[hybrid DFT (HSE06)] InAl4Sb2P3 in Cm: v_L (polycrystal) = 5.716 km s⁻¹, polycrystalline transverse sound velocity = 3.245 km s⁻¹, Debye temperature from elastic wave velocities = 369.1 K
[rigid-ion Morse (force field)] ZrZn6O8 in Fm-3m: v_L (polycrystal) = 6.062 km s⁻¹, polycrystalline transverse sound velocity = 3.400 km s⁻¹, Debye temperature from elastic wave velocities = 515.8 K
[MACE-MPA-0 (machine-learned potential)] PbMg6O8 in Fm-3m: v_L (polycrystal) = 6.768 km s⁻¹, polycrystalline transverse sound velocity = 3.963 km s⁻¹, Debye temperature from elastic wave velocities = 587.3 K
[DFT (LDA)] Sc3Ag2Ir in P-3m1: v_L (polycrystal) = 4.589 km s⁻¹, polycrystalline transverse sound velocity = 2.136 km s⁻¹, Debye temperature from elastic wave velocities = 275.8 K
[hybrid DFT (HSE06)] GaAuYMg in F-43m: v_L (polycrystal) = 3.843 km s⁻¹, polycrystalline transverse sound velocity = 1.918 km s⁻¹, Debye temperature from elastic wave velocities = 234.2 K
[DFT-PBEsol] Ti2CaN3 in Immm: v_L (polycrystal) = 8.666 km s⁻¹, polycrystalline transverse sound velocity = 4.935 km s⁻¹, Debye temperature from elastic wave velocities = 721.3 K
[DFT-PBEsol] ScSb2Se2S2Br in C2/m: v_L (polycrystal) = 3.458 km s⁻¹, polycrystalline transverse sound velocity = 2.016 km s⁻¹, Debye temperature from elastic wave velocities = 230.2 K
[DFT-PBEsol] Sn2Ni in Fm-3m: v_L (polycrystal) = 4.142 km s⁻¹, polycrystalline transverse sound velocity = 2.056 km s⁻¹, Debye temperature from elastic wave velocities = 253.9 K
[DFT-PBEsol] perovskite RuYO3: v_L (polycrystal) = 6.497 km s⁻¹, polycrystalline transverse sound velocity = 3.098 km s⁻¹, Debye temperature from elastic wave velocities = 464.2 K
[DFT-PBEsol] AgCu3Ti2 in P-6m2: v_L (polycrystal) = 5.309 km s⁻¹, polycrystalline transverse sound velocity = 2.698 km s⁻¹, Debye temperature from elastic wave velocities = 376.2 K
[DFT-PBEsol] Be4Se3O in P-43m: v_L (polycrystal) = 6.564 km s⁻¹, polycrystalline transverse sound velocity = 3.910 km s⁻¹, Debye temperature from elastic wave velocities = 535.5 K
[DFT-PBEsol] K4H4TeS3 in P1: v_L (polycrystal) = 3.373 km s⁻¹, polycrystalline transverse sound velocity = 1.815 km s⁻¹, Debye temperature from elastic wave velocities = 214.1 K